First-principles data

At the r2SCAN+U level, Na2Ni3O5 (No. 12) shows an energy of formation of -1.30 eV per atom.